Relaxed structures from a DFT study of Na on Cd's site at the Te core of the 30° Shockley partial in CdTe (F-43m)

They can include metastable forms and reference structures, such as a clean host or a free molecule. Learned potentials proposed many of the starting structures, and made any amorphous part.

The defect in the dipole's cell (Cd287NaTe288, charge +2, net moment 1 μB), relaxed in r2SCAN:
576
Lattice="24.8616 -22.7179 1.0841 23.4425 22.7179 -1.3517 0 0 18.5481" pbc="T T T"
Cd 17.09 11.761 -0.577
Cd 33.166 11.841 -0.639
Te 17.127 14.62 -0.562
Te 27.868 7.08 -0.467
Cd 22.465 7.978 -0.474
Cd 30.525 8.045 -0.528
Te 22.462 10.823 -0.501
Te 30.506 10.874 -0.54
Cd 25.137 11.779 -0.489
Te 25.162 14.621 -0.454
Cd 19.821 15.548 -0.474
Cd 27.832 15.589 -0.482
Cd 27.934 4.249 -0.383
Te 19.89 18.398 -0.382
Te 27.88 18.426 -0.388
Cd 22.583 19.362 -0.352
Cd 25.555 0.468 -0.157
Cd 33.476 0.514 -0.149
Cd 23.092 -3.328 0.087
Cd 31.098 -3.339 0.087
Te 20.464 -4.352 0.249
Te 36.625 -4.195 0.187
Cd 20.478 -7.175 0.293
Cd 36.598 -7.077 0.298
Te 17.824 -8.158 0.48
Cd 15.131 -3.574 0.493
Te 15.118 -11.823 0.557
Cd 39.338 -3.384 0.605
Cd 12.41 -7.139 0.669
Te 9.73 -8.053 0.774
Te 12.418 -4.313 0.785
Cd 7.103 -3.312 0.91
Te 39.602 -0.509 0.926
Te 47.611 -0.511 0.882
Cd 44.959 0.452 0.936
Cd 12.536 0.439 0.996
Te 7.165 -0.473 1.083
Cd 4.528 0.51 1.125
Te 4.839 3.335 1.317
Cd 7.532 4.298 1.327
Cd 39.949 4.359 1.337
Te 13.032 3.222 1.388
Te 7.628 7.135 1.412
Te 39.924 7.161 1.433
Cd 10.331 8.035 1.492
Cd 37.236 0.751 1.567
Te 37.245 3.506 1.643
Cd 34.526 8.115 1.64
Cd 13.06 11.816 1.601
Cd 15.783 4.097 1.672
Te 15.729 6.973 1.664
Te 18.43 10.804 1.745
Te 34.526 10.93 1.669
Te 23.842 7.065 1.85
Te 31.886 7.113 1.788
Cd 18.411 7.945 1.776
Te 26.494 10.854 1.827
Cd 21.112 11.754 1.815
Cd 29.162 11.817 1.783
Te 21.154 14.605 1.845
Te 29.179 14.652 1.826
Te 21.25 3.277 1.868
Te 29.293 3.295 1.945
Cd 23.919 4.227 1.928
Cd 31.921 4.291 1.862
Cd 26.511 8.018 1.85
Cd 23.834 15.565 1.87
Cd 26.582 19.388 1.947
Te 23.904 18.408 1.962
Cd 21.558 0.458 2.142
Te 18.92 -0.522 2.248
Te 26.887 -0.495 2.177
Te 34.86 -0.495 2.183
Cd 29.53 0.473 2.158
Te 24.418 -4.276 2.419
Te 32.492 -4.247 2.42
Cd 27.08 -3.327 2.375
Te 21.711 -19.437 2.533
Cd 24.389 -18.457 2.451
Te 24.466 -15.623 2.544
Cd 27.144 -14.659 2.495
Te 27.172 -11.819 2.526
Cd 29.851 -10.875 2.517
Te 29.848 -8.028 2.482
Cd 24.478 -7.11 2.508
Cd 32.53 -7.104 2.52
Cd 35.184 -3.36 2.467
Cd 19.064 -3.346 2.496
Te 35.232 -11.828 2.578
Cd 21.837 -10.901 2.612
Te 21.814 -8.075 2.62
Te 37.946 -8.035 2.63
Cd 19.179 -14.666 2.665
Te 19.163 -11.85 2.751
Cd 16.464 -7.187 2.773
Cd 40.649 -7.154 2.837
Te 16.451 -4.375 2.823
Cd 13.769 -10.882 2.883
Te 40.707 -4.289 2.922
Te 13.768 -8.063 2.965
Cd 43.423 -3.376 3.023
Cd 8.402 -7.097 3.1
Cd 11.118 -3.29 3.121
Te 8.449 -4.267 3.198
Te 43.607 -0.528 3.244
Te 11.171 -0.465 3.3
Cd 8.546 0.526 3.349
Cd 40.995 0.505 3.252
Te 3.286 -0.488 3.464
Cd 0.627 0.466 3.488
Te 8.906 3.342 3.623
Te 41.183 3.309 3.642
Cd 11.652 4.191 3.694
Te 11.684 7.052 3.796
Cd 38.584 8.104 3.762
Te 35.894 7.211 3.95
Te 14.4 10.835 3.922
Te 17.197 3.251 4.044
Cd 35.848 4.414 3.973
Cd 14.383 7.969 3.96
Cd 33.173 11.858 3.995
Te 14.941 -0.644 4.134
Te 19.801 7.053 4.106
Cd 30.529 8.054 4.109
Te 22.475 10.839 4.136
Te 30.514 10.883 4.096
Cd 17.09 11.762 4.056
Cd 25.151 11.794 4.148
Te 17.128 14.621 4.073
Te 33.274 3.325 4.189
Cd 19.876 4.209 4.172
Te 27.872 7.084 4.171
Cd 22.482 7.996 4.164
Te 25.182 14.635 4.183
Cd 19.822 15.548 4.164
Cd 27.855 15.602 4.153
Te 27.928 18.441 4.247
Te 25.286 3.292 4.265
Cd 27.941 4.253 4.257
Te 19.892 18.399 4.256
Cd 22.586 19.359 4.289
Te 22.882 -0.497 4.483
Te 30.875 -0.499 4.494
Cd 17.464 0.443 4.505
Cd 25.531 0.468 4.476
Cd 33.486 0.521 4.496
Cd 28.381 -18.439 4.728
Te 28.436 -4.264 4.705
Cd 23.047 -3.325 4.72
Cd 31.109 -3.336 4.732
Te 25.702 -19.418 4.764
Te 28.475 -15.601 4.811
Cd 31.157 -14.646 4.82
Te 31.203 -11.801 4.838
Te 25.82 -8.047 4.83
Te 33.911 -8.009 4.845
Cd 28.493 -7.106 4.802
Te 20.388 -4.279 4.841
Te 36.624 -4.191 4.822
Cd 20.428 -18.455 4.865
Cd 23.152 -14.674 4.875
Te 23.164 -11.842 4.928
Cd 25.838 -10.885 4.853
Cd 33.89 -10.867 4.885
Cd 20.453 -7.107 4.921
Cd 36.598 -7.071 4.93
Te 20.472 -15.629 4.98
Cd 17.81 -10.891 5.065
Te 17.789 -8.068 5.111
Cd 15.071 -3.253 5.101
Te 15.122 -11.798 5.192
Cd 39.336 -3.383 5.24
Cd 12.422 -7.113 5.29
Te 9.743 -8.036 5.406
Te 12.434 -4.289 5.402
Cd 7.159 -3.297 5.535
Te 47.606 -0.516 5.532
Te 39.599 -0.507 5.56
Cd 44.954 0.449 5.577
Cd 12.802 0.457 5.565
Te 7.329 -0.459 5.717
Cd 4.66 0.494 5.77
Te 4.873 3.328 5.948
Cd 7.569 4.277 5.947
Te 13.034 3.274 6.028
Cd 39.951 4.373 5.974
Te 7.642 7.119 6.045
Te 39.925 7.176 6.068
Cd 10.34 8.038 6.098
Cd 37.239 0.763 6.206
Cd 13.06 11.824 6.22
Te 37.247 3.518 6.279
Cd 15.758 4.167 6.294
Te 15.735 7.03 6.297
Cd 34.527 8.125 6.277
Te 34.528 10.94 6.305
Te 31.888 7.117 6.426
Cd 18.425 7.97 6.414
Te 18.438 10.826 6.382
Cd 29.172 11.83 6.42
Te 21.248 3.291 6.522
Cd 31.92 4.294 6.499
Te 23.847 7.072 6.489
Cd 26.517 8.025 6.488
Te 26.504 10.863 6.464
Cd 21.123 11.767 6.452
Te 21.164 14.616 6.481
Te 29.199 14.667 6.463
Cd 23.846 15.572 6.506
Te 29.291 3.296 6.587
Cd 23.921 4.233 6.573
Te 23.925 18.415 6.597
Cd 26.607 19.39 6.575
Te 18.872 -0.518 6.782
Te 26.866 -0.494 6.811
Te 34.87 -0.492 6.825
Cd 21.52 0.47 6.77
Cd 29.513 0.472 6.795
Te 24.392 -4.269 7.045
Cd 27.059 -3.325 7.009
Cd 24.397 -18.462 7.094
Cd 27.15 -14.662 7.138
Te 29.858 -8.031 7.123
Cd 24.465 -7.103 7.143
Te 32.501 -4.248 7.063
Cd 35.192 -3.359 7.108
Te 21.718 -19.442 7.171
Te 24.474 -15.629 7.184
Te 27.182 -11.824 7.167
Te 35.234 -11.825 7.203
Cd 21.827 -10.875 7.242
Cd 29.86 -10.876 7.159
Te 21.792 -8.046 7.24
Cd 32.538 -7.105 7.159
Cd 19.027 -3.34 7.153
Cd 19.171 -14.621 7.3
Te 37.946 -8.028 7.261
Te 19.144 -11.801 7.385
Cd 16.428 -7.085 7.407
Te 16.361 -4.256 7.426
Cd 13.77 -10.864 7.518
Cd 40.65 -7.151 7.471
Te 13.759 -8.042 7.599
Te 40.706 -4.287 7.557
Cd 8.424 -7.074 7.733
Cd 43.421 -3.375 7.659
Cd 11.169 -3.287 7.741
Te 8.49 -4.239 7.843
Te 43.599 -0.528 7.881
Te 11.457 -0.449 7.928
Cd 40.988 0.508 7.886
Cd 8.75 0.499 7.999
Te 3.328 -0.486 8.075
Cd 0.662 0.464 8.113
Te 8.935 3.331 8.259
Te 41.182 3.311 8.274
Cd 11.643 4.256 8.311
Te 11.682 7.103 8.425
Cd 38.585 8.115 8.398
Cd 35.848 4.419 8.609
Te 35.896 7.217 8.585
Cd 14.377 8.027 8.583
Te 14.401 10.881 8.555
Cd 33.169 11.852 8.634
Te 17.16 3.3 8.671
Te 19.799 7.066 8.747
Cd 30.525 8.051 8.747
Te 30.51 10.881 8.735
Cd 17.099 11.778 8.694
Te 17.133 14.635 8.709
Te 33.275 3.326 8.824
Cd 19.855 4.223 8.819
Te 27.868 7.081 8.809
Cd 22.482 7.998 8.803
Te 22.478 10.842 8.773
Cd 25.154 11.796 8.784
Te 25.188 14.637 8.819
Cd 19.828 15.556 8.799
Cd 27.861 15.605 8.787
Te 25.275 3.289 8.909
Cd 27.932 4.249 8.898
Te 19.897 18.405 8.89
Te 27.938 18.445 8.884
Cd 22.591 19.363 8.917
Te 22.843 -0.496 9.109
Te 30.87 -0.501 9.125
Cd 17.627 0.527 9.056
Cd 25.499 0.463 9.11
Cd 33.48 0.522 9.129
Te 28.43 -4.264 9.332
Cd 23.022 -3.323 9.348
Te 25.722 -19.42 9.4
Cd 28.406 -18.448 9.36
Te 28.488 -15.609 9.447
Cd 28.493 -7.106 9.434
Cd 31.104 -3.338 9.366
Cd 20.428 -18.455 9.493
Cd 23.153 -14.669 9.505
Cd 31.173 -14.655 9.452
Te 23.164 -11.837 9.547
Te 31.213 -11.809 9.476
Cd 25.838 -10.884 9.485
Cd 33.9 -10.874 9.521
Te 25.82 -8.046 9.456
Te 33.916 -8.015 9.484
Te 20.36 -4.279 9.474
Te 36.627 -4.196 9.462
Te 20.474 -15.628 9.595
Cd 20.434 -7.108 9.555
Cd 36.603 -7.079 9.57
Cd 17.79 -10.823 9.698
Te 15.109 -0.622 9.719
Te 15.12 -11.785 9.827
Te 17.743 -7.993 9.753
Cd 15.087 -3.428 9.844
Cd 12.409 -7.14 9.935
Cd 39.338 -3.383 9.878
Te 9.729 -8.04 10.05
Te 12.414 -4.31 10.059
Te 47.609 -0.511 10.146
Cd 7.167 -3.291 10.175
Te 39.596 -0.507 10.196
Cd 44.957 0.454 10.204
Te 7.383 -0.452 10.313
Cd 4.703 0.489 10.377
Cd 12.643 0.597 10.377
Te 4.885 3.324 10.588
Cd 7.581 4.268 10.585
Cd 39.948 4.368 10.608
Te 13.002 3.378 10.669
Te 7.652 7.112 10.681
Te 39.922 7.17 10.7
Cd 10.345 8.044 10.749
Cd 37.233 0.757 10.838
Te 37.245 3.512 10.913
Te 15.721 7.093 10.918
Cd 34.526 8.122 10.914
Te 34.529 10.938 10.943
Cd 13.067 11.82 10.877
Cd 15.758 4.244 10.957
Te 18.44 10.836 11.02
Cd 31.918 4.291 11.135
Te 23.835 7.059 11.128
Te 31.886 7.114 11.061
Cd 18.425 7.98 11.061
Cd 26.505 8.014 11.125
Te 26.495 10.853 11.102
Cd 21.125 11.77 11.09
Cd 29.162 11.821 11.058
Te 21.164 14.619 11.117
Te 29.184 14.657 11.104
Cd 23.845 15.572 11.14
Te 21.215 3.278 11.163
Te 29.289 3.292 11.222
Cd 23.889 4.218 11.214
Te 23.918 18.415 11.23
Cd 26.597 19.392 11.204
Te 26.86 -0.498 11.432
Cd 21.44 0.442 11.388
Cd 29.508 0.468 11.425
Te 18.771 -0.47 11.463
Te 34.863 -0.497 11.458
Cd 27.054 -3.329 11.636
Cd 24.401 -18.461 11.722
Te 24.388 -4.271 11.663
Te 32.498 -4.253 11.696
Cd 35.189 -3.364 11.744
Te 21.72 -19.437 11.801
Te 24.474 -15.627 11.814
Cd 27.152 -14.663 11.766
Te 27.18 -11.824 11.799
Te 35.238 -11.82 11.849
Cd 29.86 -10.878 11.79
Te 29.856 -8.032 11.756
Cd 24.465 -7.103 11.768
Cd 32.538 -7.111 11.795
Cd 19.03 -3.255 11.771
Cd 19.172 -14.643 11.915
Cd 21.833 -10.886 11.869
Te 21.798 -8.059 11.853
Te 37.949 -8.03 11.906
Te 19.153 -11.824 11.971
Cd 40.651 -7.149 12.111
Cd 16.417 -7.048 12.107
Cd 13.774 -10.868 12.161
Te 13.76 -8.044 12.245
Te 40.708 -4.285 12.195
Te 16.364 -4.208 12.241
Cd 43.424 -3.373 12.293
Cd 8.408 -7.085 12.381
Cd 11.148 -3.318 12.403
Te 8.466 -4.25 12.493
Te 43.603 -0.525 12.51
Cd 40.989 0.505 12.52
Te 3.314 -0.483 12.664
Te 11.355 -0.475 12.652
Cd 0.651 0.468 12.73
Cd 8.679 0.504 12.667
Te 8.914 3.333 12.915
Te 41.182 3.309 12.908
Cd 11.62 4.266 12.997
Cd 38.58 8.093 13.034
Te 11.681 7.109 13.083
Cd 35.845 4.406 13.245
Te 35.89 7.203 13.221
Te 14.402 10.857 13.208
Te 17.081 3.287 13.256
Cd 14.392 7.993 13.258
Cd 17.095 11.773 13.336
Cd 33.159 11.832 13.27
Te 17.13 14.63 13.349
Cd 19.756 4.179 13.444
Te 19.787 7.037 13.383
Te 27.861 7.072 13.445
Cd 22.463 7.983 13.441
Cd 30.518 8.039 13.382
Te 22.467 10.829 13.41
Te 30.499 10.868 13.372
Cd 25.142 11.785 13.422
Cd 19.824 15.553 13.436
Cd 27.843 15.597 13.427
Te 25.269 3.28 13.539
Te 33.271 3.319 13.46
Cd 27.925 4.24 13.532
Te 25.172 14.627 13.457
Te 19.892 18.403 13.527
Te 27.903 18.436 13.52
Cd 22.585 19.364 13.552
Te 22.832 -0.502 13.718
Cd 25.488 0.452 13.727
Te 30.865 -0.506 13.756
Cd 33.477 0.515 13.764
Na 17.24 0.38 13.913
Te 25.716 -19.418 14.034
Cd 28.4 -18.445 13.99
Te 28.425 -4.265 13.963
Cd 23.024 -3.325 13.971
Cd 31.1 -3.342 13.999
Cd 20.427 -18.455 14.125
Te 28.485 -15.606 14.079
Cd 23.15 -14.673 14.137
Cd 31.17 -14.653 14.079
Te 31.21 -11.807 14.11
Cd 25.835 -10.883 14.116
Te 25.813 -8.045 14.087
Te 33.914 -8.015 14.124
Cd 28.488 -7.107 14.067
Te 20.373 -4.297 14.072
Te 36.627 -4.196 14.099
Te 20.47 -15.629 14.224
Te 23.161 -11.84 14.181
Cd 33.898 -10.874 14.165
Cd 20.457 -7.119 14.174
Cd 36.602 -7.078 14.21
Cd 17.811 -10.93 14.304
Te 17.8 -8.109 14.336
Te 15.117 -11.81 14.464
Cd 39.339 -3.384 14.516
Cd 12.394 -7.175 14.58
Te 9.712 -8.062 14.691
Te 12.366 -4.347 14.727
Cd 15.042 -3.498 14.708
Cd 7.128 -3.299 14.819
Te 39.602 -0.509 14.835
Te 47.607 -0.51 14.771
Cd 44.955 0.454 14.837
Te 7.267 -0.457 14.937
Cd 4.607 0.499 14.998
Cd 12.384 0.518 15.12
Te 4.857 3.328 15.229
Cd 7.549 4.287 15.226
Cd 39.948 4.359 15.245
Te 12.968 3.293 15.319
Te 7.638 7.127 15.318
Te 39.923 7.161 15.338
Cd 10.338 8.039 15.405
Cd 37.235 0.751 15.476
Cd 13.063 11.816 15.517
Te 14.896 -0.735 15.634
Te 37.244 3.506 15.55
Cd 15.749 4.142 15.554
Te 15.713 7.011 15.597
Cd 34.519 8.1 15.551
Te 34.513 10.914 15.58
Te 31.878 7.103 15.697
Cd 18.406 7.951 15.687
Te 18.429 10.81 15.658
Te 26.485 10.844 15.74
Cd 21.112 11.755 15.726
Cd 29.153 11.806 15.696
Te 29.162 14.64 15.741
Te 21.217 3.246 15.766
Cd 23.877 4.211 15.839
Cd 31.915 4.282 15.772
Te 23.831 7.052 15.762
Cd 26.5 8.006 15.762
Te 21.153 14.606 15.755
Cd 23.833 15.565 15.778
Cd 26.575 19.391 15.845
Te 29.287 3.287 15.856
Te 23.899 18.409 15.868
Te 18.975 -0.643 16.142
Te 26.855 -0.497 16.059
Te 34.862 -0.499 16.093
Cd 21.545 0.419 16.079
Cd 29.504 0.463 16.055
Te 24.389 -4.271 16.292
Te 32.494 -4.252 16.332
Cd 27.055 -3.327 16.27
Te 21.714 -19.436 16.437
Cd 24.393 -18.458 16.356
Cd 27.147 -14.66 16.398
Te 27.174 -11.82 16.434
Cd 29.855 -10.877 16.425
Te 29.85 -8.031 16.391
Cd 24.466 -7.105 16.406
Cd 32.533 -7.109 16.431
Cd 35.186 -3.364 16.38
Te 24.468 -15.624 16.45
Te 35.234 -11.824 16.493
Cd 21.83 -10.892 16.504
Te 21.799 -8.064 16.49
Te 37.947 -8.033 16.544
Cd 19.162 -3.395 16.49
Cd 19.177 -14.66 16.558
Te 19.155 -11.843 16.622
Cd 16.465 -7.336 16.705
Cd 40.65 -7.152 16.75
Cd 13.757 -10.911 16.801
Te 16.558 -4.529 16.802
Te 40.708 -4.287 16.834
Te 13.746 -8.092 16.884
Cd 43.424 -3.373 16.933
Cd 8.385 -7.115 17.021
Te 8.409 -4.285 17.13
Cd 11.077 -3.337 17.058
Te 43.61 -0.526 17.151
Cd 40.995 0.503 17.161
Te 3.28 -0.483 17.314
Te 11.008 -0.507 17.329
Cd 8.411 0.563 17.329
Cd 0.621 0.467 17.371
Te 41.182 3.306 17.549
Te 8.879 3.356 17.558
Cd 11.624 4.222 17.645
Te 11.67 7.072 17.73
Cd 38.579 8.081 17.673
Te 14.397 10.841 17.846
Te 17.17 3.185 17.93
Cd 35.846 4.401 17.884
Te 35.888 7.197 17.86
Cd 14.374 7.978 17.901
Te 19.785 7.028 18.015
Te 33.27 3.318 18.098
Cd 19.845 4.18 18.067
Te 25.28 3.288 18.166
Te 15.062 -0.737 18.429
Te 22.918 -0.506 18.405
Te 30.863 -0.503 18.391
Cd 17.754 0.415 18.401
Cd 28.378 -18.436 18.63
Te 28.422 -4.263 18.6
Te 25.699 -19.418 18.672
Te 28.474 -15.599 18.717
Cd 31.159 -14.647 18.72
Te 31.203 -11.801 18.748
Te 25.812 -8.044 18.728
Cd 28.487 -7.105 18.705
Cd 20.428 -18.458 18.768
Cd 23.149 -14.671 18.777
Te 23.156 -11.838 18.823
Cd 25.831 -10.883 18.756
Cd 33.892 -10.871 18.803
Te 33.91 -8.012 18.76
Te 20.471 -15.632 18.874
Cd 17.823 -10.972 18.976
